GLLB-SC run on wurtzite ZnO [P63mc], at 6 GPa finished: hole eff. mass (directional harmonic avg.) = 0.700 m₀ [observed: ZnO (wurtzite, P63mc) at ambient pressure: hole mass 0.59 m_e]